Computed values

With r2SCAN on HSE06 geometries, we obtain for the B-B pair (BAl–BAl) in wurtzite AlN (charge +1, spin 1/2, about C1 symmetry, nucleus: N with 1 B at 1.66 Å and 3 Al at 1.93 to 1.95 Å, 2.49 Å from the atom with the most spin) a quadrupole coupling eQVzz/h of ¹⁴N of 1.58 MHz and a net spin on the atom (in its Voronoi cell) of 0.092 electrons.